DFT (r2SCAN) gives HfMnRh2 (space group Fm-3m) a heat of formation of -0.8 eV per atom. DFT (r2SCAN) predicts that Ba8Sc3HfTa4O24 (space group Pm-3m) has a heat of formation of -3.5 eV per atom. DFT (r2SCAN) predicts that V3Fe3Si2 (space group R-3m) has a heat of formation of -0.3 eV per atom. r²SCAN+U gives double perovskite Ba2MnMoO6 a heat of formation of -2.7 eV per atom. r²SCAN+rVV10 gives CsNi27Sn9Te18 (space group P-6m2) a heat of formation of -0.2 eV per atom. hybrid DFT (HSE06) gives Ca7Cu8MgO16 (space group P-4m2) a heat of formation of -1.8 eV per atom. DFT (PBEsol) gives alpha-LaB3O6 a heat of formation of -2.8 eV per atom. DFT (r2SCAN) gives Ag7CuMnGa7O8S8 (space group P1) a heat of formation of -1.0 eV per atom. DFT (r2SCAN) predicts that ZrPt2Cu (space group Pmmn) has a heat of formation of -0.9 eV per atom. DFT (r2SCAN) gives Lu2Pd2In (space group P4/mbm) a heat of formation of -0.9 eV per atom. DFT (r2SCAN) predicts that Rb2Mg3Mo6O16 (space group P-3m1) has a heat of formation of -2.3 eV per atom. DFT (r2SCAN) predicts that LiAl5Te8 (space group P-42m) has a heat of formation of -0.6 eV per atom. DFT (r2SCAN) predicts that BaYSc4Te8 (space group P2/m) has a heat of formation of -1.6 eV per atom. DFT (r2SCAN) predicts that TaFe3 (space group P6_3/mmc) has a heat of formation of 0.1 eV per atom. DFT (r2SCAN) gives half-Heusler ScNiSb (space group F-43m) a heat of formation of -1.0 eV per atom. DFT (r2SCAN) predicts that HfHg (space group P4/nmm) has a heat of formation of -0.1 eV per atom. DFT (r2SCAN) gives Fe6GaSb3 (space group R3m) a heat of formation of 0.1 eV per atom. DFT (r2SCAN) predicts that MgBe4N3 (space group P-31m) has a heat of formation of -0.9 eV per atom. DFT (r2SCAN) gives Y15AgTi15MoO56 (space group R-3m) a heat of formation of -3.5 eV per atom. r²SCAN+rVV10 predicts that NaMgB13C (space group Ima2) has a heat of formation of -0.2 eV per atom. r²SCAN+U gives PbVO4 (space group C2/c) a heat of formation of -1.9 eV per atom. DFT (r2SCAN) gives TaO(AsO4) (space group P41212) a heat of formation of -2.2 eV per atom. DFT (PBEsol) gives La3Lu3MoSb2 (space group P-62m) a heat of formation of -0.6 eV per atom. r²SCAN+rVV10 gives Ca3Sn2Se2S3 (space group I4/mmm) a heat of formation of -1.6 eV per atom.